Calculated properties

compound  space group  case  functional  remark  result
ferroelectric orthorhombic HfO$_2$  -  C$_\text{O}$ defect, O site with 4 Hf ligands, mean bond length 2.18 Å, net spin moment 0 μB when the charge is +2 and 1 μB when it is +1, metastable geometry at charge +2  r2SCAN + one-dimensional multiphonon theory with HSE06 coupling  other routes probably dominate; depends on where the coupling is taken; such values missed their lab check badly, and real capture can be far faster  electron capture cross-section σ$_n$ at 300 K via direct multiphonon emission, defect charge q = +2 before capture 2.2e-20 cm²
NbSi$_2$  P6$_2$22, hexagonal  W$_\text{i}$ defect  RPBE on r2SCAN geometries  not checked against measurements  E$_{sol}$(W) vs. bulk W 4.97 eV
Sn-O bond-breaking step in wet etching of a tin-oxo resist by aqueous H$_3$PO$_4$ (cluster model Sn(OH)$_3$-OSn(OH)$_2$CH$_3$)  -  microsolvated by 3 extra waters, 1 mol/L etchant, metal binds the entering ligand first  LC-ωPBE-D3(BJ)/SMD//B3LYP-D4  this method missed its lab check; includes the metal's uptake of water; the metal may hold too few waters; forms with a further bridge, which can be much lower, were left out  Gibbs energy change ΔG for forming the prereaction complex from the separated reactants at 25 °C -60.7 kJ/mol; ΔG‡(TS1) vs. separated reactants (Sn–O formation, 25 °C) -31.8 kJ/mol; Gibbs free energy of the product complex relative to the separated reactants at 25 °C -80.1 kJ/mol
GaInZnO$_4$  R3m, rhombohedral  La$_\text{Ga}$ defect, ordered structure, neutral defects at 1 × 10²⁰ cm⁻³, 300 K, RTA  PBEsol (partly with r2SCAN force constants) + T-matrix and Boltzmann transport  the same calculation in r2SCAN missed its lab check; the real, disordered material conducts heat much less well  phonon mean free path at 50% cumulative thermal conductivity 210 nm
a single Co adatom on two layers of pseudomorphic Co on Rh(111)  -  -  transition-state theory on RPBE with PBEsol's prefactor  not checked against measurements; it's partly embedded in the top layer; the added element's arrangement is assumed  single-path hopping rate in the most favorable direction at 25 °C 4.9e+10 s⁻¹; single-path hopping rate in the most favorable direction at 100 °C 1.3e+11 s⁻¹
interstitial H near the SiO$_2$/Si(001) interface under 1.5% biaxial tensile strain  -  depth of 1.2 Å in amorphous SiO$_2$ from interface 1, 1 Si neighbor(s) in charge state +1, 1 H neighbor(s) in charge state -1  HSE06  one site in one model; a metastable level; its rebonding leaves an atom further out short of a bond; the defect moves or rebonds away from this site; the H stays a proton, with its electrons on the stack's own atoms; not converged with the cell's size; its depth differs with its charge; this method missed its lab check  thermodynamic transition level ε(0/-1) relative to the Si valence band maximum 0.75 eV; thermodynamic transition level (0/-1), energy below the conduction band minimum of Si 0.13 eV; E(0/-1) − E$_V$, with E$_V$ of amorphous SiO$_2$ 4.35 eV; CTL (0/-1) depth below the a-SiO$_2$ CBM 3.13 eV
(0001)-oriented α-Al$_2$O$_3$ with its surface hydroxylated to 15.3 bridging OH per nm²  -  surface O atom (bonded to 2 Al, and to Al of the adsorbate; level with the adsorbate-free surface's top heavy atom; one of 3 alike) beside the adsorbed product of the step O-H* + (O)2AlEt* → (O)3Al* + C2H6 (earlier: AlEt3 monomer binds at O-H and loses Et as C2H6, then the grafted group loses Et as C2H6 to another O-H), at a coverage of 0.73/nm²  r2SCAN on r2SCAN+rVV10 geometries  the product may have lower forms  Bader effective charge of oxygen in the ground state -1.65 e; Bader atomic charge q(O) in the core-hole final state, hole charge counted -0.92 e; CLS_max − CLS_min for O 1s over like atoms (initial state) 0.22 eV
bare Ru(0001)  -  C atom (bonded to O and 3 C; one of 4 alike) of intact adsorbed Hf(OtBu)4, coverage 0.63 per nm²  PBEsol ΔSCF on r2SCAN+rVV10 geometries  not checked against measurements  core-level C 1s binding-energy shift (relative to C bonded to O and 3 C in gaseous Hf(OtBu)4, after adding the adsorbate-free surface's work function) -0.17 eV
CoSi$_2$  Fm$\bar{3}$m, cubic  bound B–vacancy pair, with the vacancy on the Co site,, B uptake from B$_2$H$_6$ with H$_2$ evolution, at a site bordered by 8 Si, counting the cost of creating the vacancy by moving one Co to its elemental phase  r2SCAN  not checked against measurements  E$_{sol}$ (no ZPE) 1.52 eV; heat of solution with zero-point correction 1.16 eV
aqueous [Cd(C6H4O2)(OH)(H2O)2]⁻  -  square pyramidal, singlet, ligand bound by 2 phenolic O; ligand, in any protonation state: catecholate  B3LYP-D4/C-PCM with 12 explicit outer waters  -  mean Cd–OAr bond length 2.256 Å; average cadmium–hydroxide bond distance 2.181 Å; average Cd–O$_w$ bond distance 2.381 Å; number of H-bonds donated to outer-shell waters 4; count of accepted hydrogen bonds from outer-sphere water 8
amorphous SiO2 with 4.1 OH per nm²  -  band of the bend of OH bonded to Si (the higher in wavenumber of 2 such; one mode per cell) at the reacting site after the step O-H* + SiMe3(OEt) → O-SiMe2(OEt)* + CH4, 1.5 nm² cell  rev-vdW-DF2  not checked against measurements; one small patch, and a learned potential made the glass; the product may have lower forms  integrated IR absorption intensity per cell, polarised along the surface normal 39 km/mol
amorphous Al$_2$O$_3$/amorphous In$_3$GaZn$_2$O$_8$ heterostructure  -  O atom (bonded to 2 Al at 1.71 to 1.75 Å and 1 In at 2.16 Å; 2.9 Å from the defect's centre; 0.9 Å into the amorphous In3GaZn2O8 from the interface) at an O vacancy (charge +2; 1.2 Å into the amorphous Al2O3 from the interface) in a stack  PBEsol ΔSCF on HSE06 geometries  atoms' shifts narrowly missed their lab check; one small model of the interface; includes a wider rearrangement of the stack  O 1s binding energy shift with respect to the same atom without the defect 0.63 eV; O 1s chemical shift due to initial-state effects, relative to the same atom in the defect-free system 0.66 eV; final-state term of ΔE$_B$(O 1s) relative to the same atom in the defect-free model -0.03 eV